Simulation summary

Q: What does B2GP-PLYP-D3(BJ)//ωB97X-D3(BJ) give for V(NH₂)₂ → V(NH₂) + NH₂ (gas phase) (remark: not checked against measurements)?
A: The bond dissociation energy at 0 K is 3.77 eV.

Q: What does r2SCAN+rVV10 give for the reaction O-AlEt2* + H → O-AlEt(CH2CH2)* + H2 (hydrogen abstraction by a radical; following O-H* + AlEt3 → O-AlEt2* + C2H6; the grafted Al is bonded to one O and one OH of the surface) on (101) face of α-cristobalite (SiO₂) bearing 4.9 single silanols (≡Si–OH) per square nanometre (1.63 nm² cell)?
A: The post-reaction HOMO level of the slab relative to E_vac (any gaseous by-product removed) is -4.17 eV, the lowest unoccupied energy level of the product slab with respect to vacuum, without any gaseous by-product is -1.72 eV and the Δμ_z per cell (z outward, surface after the step minus surface before, any gaseous product removed) is -0.07 e Å.

Q: What does r2SCAN+rVV10 give for a C atom (bonded to O and 2 C, and to Ti of the surface) of intact adsorbed acetone on pristine TiN(100) (coverage 0.86 per nm²)?
A: The internuclear distance of the carbon-oxygen bond is 1.45 angstrom, the C-C bond distance is 1.52 angstrom, the carbon–titanium bond distance to the surface is 2.26 angstrom and the vertical distance above the highest heavy atom of the adsorbate-free surface is 2.1 angstrom.

Q: What does transition-state theory on optB88-vdW//r2SCAN+rVV10 give for the reaction N-H* + Ru(EtCp)(dmpd) → N-Ru(dmpd)* + EtCpH (Ru(EtCp)(dmpd) = (2,4-dimethylpentadienyl)(ethylcyclopentadienyl)ruthenium) at a full inhibitor layer of acetic acid (bound by AcOH + NH2* → C2H3O2* + NH3; 4.3 per nm²) on a-Si₃N₄ surface bearing 4.3 NH₂ groups and 4.3 NH groups per nm² (1.16 nm² cell, gas at 10 Pa) (remark: not checked against measurements; a spectator ligand has slipped on or left its metal; its edge-sharing tetrahedra may be unusually reactive; one patch of a glass that a learned potential made; the slab has a lower form; with estimated vibrations)?
A: The log10 of the net turnover frequency in s⁻¹ at 150 °C, neglecting competing reactions is -28.1, the log10 of the net turnover frequency in s⁻¹ at 250 °C, neglecting competing reactions is -23.2 and the log10 of the net turnover frequency in s⁻¹ at 350 °C, neglecting competing reactions is -19.9.

Task: estimate the optB86b-vdW on r2SCAN geometries result for the point defect Al_N in Ta₄N₅ (space group I4/m) (the lowest of the inequivalent sites, rich limits set by the pure elements or spontaneous vacancies, ignoring other compounds) (remark: not checked against measurements).
Answer: E_sol(Al), Ta-rich, μ_Al = E_bulk(Al) 0.64 eV and E_sol(Al), N-rich, μ_Al = E_bulk(Al) 2.68 eV

Task: estimate the r2SCAN result for an interstitial O2 molecule in amorphous In-Ga-Zn oxide (In:Ga:Zn = 2:1:1) (charge 0, as a triplet O2 molecule, with O bonded to no metal, and O bonded to no metal) (remark: a learned potential made the glass).
Answer: O–O bond distance 1.206 angstrom, highest harmonic wavenumber of the defect with the host atoms frozen 1590 1/cm and average partial charge of that oxygen from Bader analysis -0.03 e

Task: estimate the r2SCAN with HSE06 band edges result for the point defect Au_C in carbon (space group Fd-3m) (remark: spin-orbit coupling matters here, and is left out; less sure for a partly filled d or f shell; an unsure finite-size correction; the host's gap may be too narrow).
Answer: transition level ε(2+/+) measured from the VBM 0.80 eV and transition level ε(2+/+) measured down from the CBM 4.50 eV

Q: What does DD-r2SCAN give for the point defect V_O in alpha-beryllium monoxide (in its lowest form at each charge) (remark: not checked against measurements)?
A: The relaxation volume of the defect with charge +2, electron chemical potential at the VBM is 5.4 Å^3, the ΔV_rel (q = +2, E_F = E_C) is 21.7 Å^3, the formation energy shift per percent of tensile biaxial (001) strain, q = +2, at E_F = E_V is -53 meV/% and the strain coefficient of the formation energy for uniaxial stress along [100], tension positive, charge state q = +2, E_F = VBM is -20 meV/%.

Task: estimate the PBEsol on rescaled r2SCAN geometries result for cleavage through a sheet of interstitial H in the (111) plane of Al (space group Fm-3m) (1.61 H per nm² or 1 per 9 primitive cells of the plane, neutral cell, cut between atomic planes 2.30 Å apart) (remark: not checked against measurements).
Answer: change in unrelaxed cleavage energy per H atom with respect to the pristine crystal -0.41 eV, peak cohesive stress in unrelaxed cleavage, approximated by the stress at r2SCAN's peak-stress opening 11.5 GPa and relative change in peak traction compared with the pure crystal, estimated at the r2SCAN peak opening -6.5 %

Q: What does r2SCAN give for the point defect Pt_Hf in hafnium zirconate (space group Pc) (net spin 0 μB at charge 0 and 1 μB at charge -1) (remark: this method missed its lab check)?
A: The transition level ε(0/-) measured from the VBM is 2.15 eV and the transition level ε(0/-) measured down from the CBM is 2.32 eV.

Task: estimate the HSE06 ΔSCF on r2SCAN+rVV10 geometries result for a surface Zn atom (bonded to 3 O, and to 2 F of the adsorbate; 3.1 Å below the adsorbate-free surface's top heavy atom) beside reacted F2 (split into F (on Ga and Zn) and F (on Zn)) on clean surface of InGaZnO₄ in the amorphous phase (coverage 0.86 per nm²) (remark: its lab check passed, but had no case like this; one small patch, and a learned potential made the glass; other products may be lower).
Answer: Zn 2p3/2 binding energy shift relative to the substrate peak 0.49 eV

Q: What does r2SCAN-D4//ωB97X-D3(BJ) give for the gas-phase dissociative ionization e⁻ + Mo(NtBu)2Cl → Mo(NtBu)Cl⁺ + NtBu + 2 e⁻ (remark: not checked against measurements)?
A: The thermodynamic threshold energy at 0 K is 11.70 eV.

Task: estimate the collision-limit rate theory on PW6B95-D3(BJ)//ωB97X-D3(BJ) result for the protonolysis reaction Al(CH₃)₂Cl(g) + N₂H₄(g) → Al(NH₂NH)(CH₃)₂(g) + HCl(g) (remark: the same calculation in ωB97M-V missed its lab check on rates; no saddle was found, and the real rate may be far lower; the pair may be trapped as a complex; a second search found a slower path, over a saddle).
Answer: log10 of the upper-bound bimolecular rate constant in cm³/(molecule·s) at 100 °C (high-pressure limit) -20.7, log10 of the upper-bound bimolecular rate constant in cm³/(molecule·s) at 200 °C (high-pressure limit) -18.4, log10 of the upper-bound bimolecular rate constant in cm³/(molecule·s) at 300 °C (high-pressure limit) -16.9 and log10 of the upper-bound bimolecular rate constant in cm³/(molecule·s) at 400 °C (high-pressure limit) -15.9

Q: What does ωB97X-D3(BJ) give for gaseous Ga(NEt2)3 (name: tris(diethylamido)gallium)?
A: The zero-point vibrational energy (ZPVE) is 11.419 eV.

Q: What does r2SCAN-D4//ωB97X-D3(BJ) give for the gas-phase ion-pair formation e⁻ + tBuNHNH2 → NHtBu⁺ (rearranged) + NH2⁻ + e⁻ (parent molecule: tert-butylhydrazine) (remark: not checked against measurements)?
A: The thermodynamic threshold energy at 0 K is 6.88 eV.

Q: What does r2SCAN+rVV10//rev-vdW-DF2 give for O_ad on the Al/Rh-terminated (110) facet of RhAl (remark: the same calculation in rev-vdW-DF2 missed its lab check)?
A: The energy of formation from H₂O(g) and H₂(g) is -0.59 eV.

Task: estimate the HSE06 result for interstitial F in a stack of amorphous SiO2 between TiN(001) electrodes with 1.7 more O per nm² (2.0 Å from the electrode's outer plane at interface 1, 8.6×10¹³ per cm²) (remark: one site in one model; only its sign was checked against measurements).
Answer: electron Schottky barrier shift (positive if the effective work function rises) 0.29 eV

Task: estimate the HSE06 result for the V_C-V_Si associate in zinc-blende carborundum (3C polytype, charge -1, spin 1/2, about Cs symmetry, nucleus: C with 4 Si at 1.88 to 1.91 Å, 2.94 Å from the atom with the most spin, mean of 2 alike).
Answer: ¹³C isotropic hyperfine parameter a_iso 16.6 MHz, ¹³C anisotropic hyperfine parameter b (A∥ = a + 2b) 3.70 MHz, local spin population from Voronoi analysis 0.034 electrons, net s-electron spin within the atom's projector augmented-wave sphere 0.003 electrons and PAW-sphere p spin population of the atom 0.019 electrons

Q: What does r2SCAN-D4//ωB97X-D3(BJ) give for the gas-phase dissociative ionization e⁻ + InF3(SMe2) → InF2(SMe2) + F⁺ + 2 e⁻ (remark: not checked against measurements)?
A: The thermodynamic threshold energy at 0 K is 22.15 eV.

Task: estimate the ωB97X-D3(BJ) result for gaseous NiOF⁺ (quintet, cation of: fluorooxonickel) (remark: a ground state's spin is unsure).
Answer: harmonic frequency 1 of 3 (lowest to highest) 113 1/cm, harmonic frequency 2 of 3 (lowest to highest) 356 1/cm and harmonic frequency 3 of 3 (lowest to highest) 764 1/cm

Q: What does HSE06 (relaxed in HSE06) give for interstitial O in amorphous In-Ga oxide (In:Ga = 1:2) (at a site where it rests at charge 0 as a peroxide ion, with O bonded to Ga at 1.82 Å, and O bonded to Ga at 1.81 Å, Ga at 2.22 Å, Fermi level at the conduction band minimum, against ½O2) (remark: a learned potential made the glass; not checked against measurements, and a related check on crystals missed; one site in one model; includes a lasting rearrangement of the glass; a lower form of another sort isn't counted)?
A: The defect formation energy, q = -1 is 0.40 eV.

Task: estimate the r2SCAN result for the La_Hf-V_O associate in monoclinic hafnium(IV) oxide (charge +1, on the O site with 3 Hf at 2.04 to 2.14 Å).
Answer: Bader charge on a single Hf atom at 3.0 Å from the defect centre 2.60 e, average net Bader charge of 3 oxygen atoms at a distance of 3.2 Å from the defect centre -1.35 e, Bader charge on a single O atom at 3.9 Å from the defect centre -1.36 e, Bader charge on a single Hf atom at 3.9 Å from the defect centre 2.65 e, Bader charge on a single O atom at 4.5 Å from the defect centre -1.33 e and Bader charge on a single O atom at 4.7 Å from the defect centre -1.35 e

Task: estimate the harmonic transition-state theory on rev-vdW-DF2 result for the reaction Rh(cyclo[CCHCHCHCH])(C2H4)2* → Rh(C2H4)2* + cyclo[CCHCHCHCH]* on Rh(211) (remark: this method missed its lab check on barriers; no saddle, and the path may rise further).
Answer: log10 of the forward rate coefficient in s⁻¹ at 200 °C 5.3, log10 of the forward rate coefficient in s⁻¹ at 300 °C 6.8 and log10 of the forward rate coefficient in s⁻¹ at 400 °C 7.9

Task: estimate the HSE06 result for B on Mg's site next to interstitial H in MgO (space group Fm-3m) (in its lowest form at each charge) (remark: not checked against measurements).
Answer: thermodynamic transition level ε(+2/0) relative to the valence band maximum at a hydrostatic volumetric strain of -1.5% 3.305 eV, thermodynamic transition level ε(+2/0) relative to the valence band maximum at a hydrostatic volumetric strain of +1.5% 3.344 eV, (+2/0) transition level above the valence band maximum under -2% biaxial (001) in-plane strain, for the lowest-energy orientation 3.259 eV, (+2/0) transition level above the valence band maximum under +2% biaxial (001) in-plane strain, for the lowest-energy orientation 3.360 eV, defect level E(+2/0) − E_v in the most stable orientation, uniaxially stressed along [110] to -1% strain 3.290 eV and defect level E(+2/0) − E_v in the most stable orientation, uniaxially stressed along [110] to +1% strain 3.287 eV

Q: What does r2SCAN+rVV10//rev-vdW-DF2 give for the reaction cyclo[CCHCHCHCH]* → CHCHCHCHC* on Si-terminated tetragonal MoSi2(112) (remark: the same calculation in rev-vdW-DF2 missed its lab check; the barrier may be too low, as DFT didn't follow the whole path)?
A: The activation energy (E_a) relative to the adsorbed reactant state is 0.77 eV.

Q: What does r2SCAN+rVV10 give for the etch step (*Si)SiF3 + HF(g) → *SiH + SiF4(g) (HF breaking the last Si-Si back bond; once the site has reacted with 2 F2) on Si(110), with one F on each top Si atom (1.25 nm² cell) (remark: its k-points omit Γ, so the gap may be too wide)?
A: The E_HOMO − E_vac of the slab before reaction is -7.05 eV and the vacuum-aligned LUMO level of the starting slab is -5.03 eV.

Task: estimate the r2SCAN + a Boltzmann size-effect model result for niobium tin carbide MAX phase ((10-10) top surface, current along [-12-10], single crystal with fully diffuse surfaces) (remark: not checked against measurements; its bulk resistivity comes from a calculation that missed its lab check).
Answer: ρ(295 K) of a square wire, w = h = 5 nm 31.0 micro-ohm cm, ρ(295 K) of a square wire, w = h = 10 nm 22.1 micro-ohm cm and ρ(295 K) of a square wire, w = h = 20 nm 17.8 micro-ohm cm

Task: estimate the binary-encounter-Bethe (BEB) theory on Hartree-Fock orbitals with an ωB97M-V threshold result for gaseous SiMe3(CH2Ph) (name: (benzyl)trimethylsilane) (remark: not checked against measurements).
Answer: electron-impact TICS at 70 eV 26.9 Å², electron-impact TICS at 100 eV 26.0 Å², electron-impact TICS at 200 eV 20.4 Å², electron-impact TICS at 500 eV 11.9 Å² and electron-impact TICS at 1000 eV 7.15 Å²

Task: estimate the HSE06 (partly with r2SCAN force constants) + T-matrix and Boltzmann transport result for Cl on P's site in zinc-blende AlP (space group F-43m) (charge +2, no free-carrier scattering) (remark: the same calculation in r2SCAN missed its lab check on dopants that give free carriers; the defect's scattering is probably a little low).
Answer: lattice thermal conductivity at room temperature for a defect concentration of 1 × 10¹⁷ cm⁻³ 105 W m-1 K-1, κ_L at room temperature with 1 × 10¹⁸ defects/cm³ 101 W m-1 K-1, κ_lat(300 K) at a defect concentration of 1×10¹⁹ cm⁻³ 86.2 W m-1 K-1, k_ph (300 K, defect conc. 1e20 cm⁻³) 50.4 W m-1 K-1 and κ_ph (T = 300 K, n_def = 1 × 10²¹ cm⁻³) 17.4 W m-1 K-1

Task: estimate the PBE0-D3(BJ)/SMD//B3LYP-D4 with 12 explicit outer waters result for [Fe(H₂O)₆]³⁺ + C₂H₂N₃⁻ ⇌ [Fe(C₂H₃N₃)(OH)(H₂O)₄]²⁺ + H₂O in water (ligand, in any protonation state: 1,2,4-triazole) (remark: the same calculation in ωB97M-V/SMD missed its lab check; the method's mean absolute error on like measurements is 2.2 log units).
Answer: binding constant expressed as log10 K at 25 °C 8.1

Task: estimate the r2SCAN + T-matrix and Boltzmann transport result for Au on Zn's site in wurtzite ZnO (space group P63mc) (charge -1, Au relaxed off the site, no free-carrier scattering, 1e20 defects/cm³) (remark: this method missed its lab check on dopants that give free carriers; the defect's scattering is probably a little low).
Answer: ⟨τ_ph-def⁻¹⟩ at 1.5 THz (IFC perturbation only) 4.4 ns⁻¹, ⟨τ_ph-def⁻¹⟩ at 2 THz (IFC perturbation only) 35 ns⁻¹, ⟨τ_ph-def⁻¹⟩ at 3 THz (IFC perturbation only) 64 ns⁻¹ and ⟨τ_ph-def⁻¹⟩ at 4 THz (IFC perturbation only) 65 ns⁻¹

Q: What does r2SCAN give for interstitial Ga in amorphous Ti₃₇Al₂₇C₃₆ (relaxed from the largest voids, mean over sites) (remark: this method missed its lab check; a learned potential made the glass; some hops don't start from their lowest state; single hops understate the barrier to diffusion)?
A: The lowest barrier for a single hop is 1.00 eV and the solution energy at the easiest hop's saddle against bulk Ga is 1.37 eV.